Calculated properties

DFT-PBEsol gives substitutional bismuth on the germanium site (Bi$_{Ge}$) in wurtz-stannite Ag$_2$CdGeS$_4$ (on 1 of 4 sublattice sites) a substitutional energy of 1.5 eV.
r²SCAN+SOC predicts that substitutional tin on the hafnium site (Sn$_{Hf}$) in hafnium diboride [P$\bar{3}$m1] (on 1 of 18 sublattice sites) (remark: doubtful: it includes the strain energy of another functional's geometry) has a substitutional energy of 7.4 eV.
BEEF-vdW gives substitutional bismuth on the antimony site (Bi$_{Sb}$) in ordered GaP$_{0.75}$Sb$_{0.25}$ [Amm2] (on 1 of 4 sublattice sites) a substitutional energy of 0.7 eV.
DFT-PBEsol gives In substituting for Ag in SrAu2Ag2 [I4/mmm] (1 in 10) a substitutional energy of -0.5 eV.
DFT-PBEsol gives substitutional thallium on the aluminum site (Tl$_{Al}$) in Fe$_2$Al$_3$Si [Fd$\bar{3}$m] (on 1 of 12 sublattice sites) a substitutional energy of 2.1 eV.
DFT-HSE06 gives substitutional gold on the silver site (Au$_{Ag}$) in LaAg$_4$Zn [F$\bar{4}$3m] (on 1 of 16 sublattice sites) a substitutional energy of -0.5 eV.
DFT-HSE06 predicts that substitutional zinc on the aluminum site (Zn$_{Al}$) in Rh2O3(II)-type aluminium oxide (on 1 of 16 sublattice sites) (remark: doubtful: it includes the strain energy of another functional's geometry) has a substitutional energy of 6.7 eV.
r²SCAN+rVV10 predicts that substitutional tellurium on the bismuth site (Te$_{Bi}$) (site 1 of 2) in ordered Rb$_{1.5}$K$_{0.5}$NaBi [P3m1] (on 1 of 8 sublattice sites) (remark: doubtful: it includes the strain energy of another functional's geometry) has a substitutional energy of -1.0 eV.
DFT-HSE06 gives Ag substituting for Pd (12-fold site) in Pd5InGe [P4/mmm] (1 in 20) a substitutional energy of 0.4 eV.
MS1 gives substitutional oxygen on the nitrogen site (O$_{N}$) in CaNiCN [P4/nmm] (on 1 of 8 sublattice sites) (remark: doubtful: it includes the strain energy of another functional's geometry) a substitutional energy of -2.1 eV.
PET-OMat-S (machine-learned potential) gives Ni substituting for Si in Zr2Si [I4/mcm] (1 in 8) a substitutional energy of 1.8 eV.
OFR2 predicts that Sr substituting for Ba in Ba2ScPd4Sb3 [C222] (1 in 6) (remark: doubtful: it includes the strain energy of another functional's geometry) has a substitutional energy of 0.0 eV.
DFT-r2SCAN gives substitutional lanthanum on the strontium site (La$_{Sr}$) in SrMg$_2$Pd [Cmcm] (on 1 of 8 sublattice sites) a substitutional energy of -0.2 eV.
rev-vdW-DF2 predicts that substitutional bismuth on the selenium site (Bi$_{Se}$) (site 4 of 5) in ordered HfS$_{0.5}$Se$_{1.25}$Te$_{0.25}$ [Pm] (on 1 of 20 sublattice sites) (remark: doubtful: it includes the strain energy of another functional's geometry) has a substitutional energy of 2.7 eV.
GAM predicts that Co substituting for Cu in Ti4CuGaN2 [P-6m2] (1 in 4) has a substitutional energy of 0.3 eV.
DFT-PBEsol predicts that substitutional calcium on the potassium site (Ca$_{K}$) (site 1 of 2) in ordered Cs$_{1.5}$Rb$_{0.5}$KSb [P3m1] (on 1 of 8 sublattice sites) has a substitutional energy of -0.1 eV.
rVV10 predicts that Cl substituting for Se (site 2 of 2) in InGa5Se2S4 [Cm] (1 in 6) has a substitutional energy of 0.5 eV.
DFT-HSE06 predicts that La substituting for W in delta-WN [P-6m2] (1 in 18) has a substitutional energy of -1.9 eV.
DFT-r2SCAN predicts that substitutional tantalum on the titanium site (Ta$_{Ti}$) in Ti$_2$NbSn [P4/mmm] (on 1 of 16 sublattice sites) has a substitutional energy of 0.4 eV.
DFT-HSE06 predicts that In substituting for Sn (next to 1 Ge, 1 Si and 2 Sn) in Sn3Ge3Si2 [Pm] (1 in 12) (remark: doubtful: it includes the strain energy of another functional's geometry) has a substitutional energy of 0.2 eV.
DFT-HSE06 predicts that Cd substituting for Ta in LaTaO4 [Cmc21] (1 in 4) has a substitutional energy of 12.9 eV.
DFT-r2SCAN predicts that O substituting for N (site 4 of 6) in ScGa2Al3N6 [P3m1] (1 in 18) has a substitutional energy of -0.6 eV.
DFT-PBEsol predicts that substitutional tin on the bismuth site (Sn$_{Bi}$) in LaIn$_2$BiTe$_4$ [P2/m] (on 1 of 4 sublattice sites) has a substitutional energy of -0.2 eV.
TM gives substitutional cadmium on the aluminum site (Cd$_{Al}$) (next to 1 Al and 3 Te) in GaAl$_2$Te$_3$ [C2/m] (on 1 of 12 sublattice sites) (remark: doubtful: it includes the strain energy of another functional's geometry) a substitutional energy of 0.7 eV.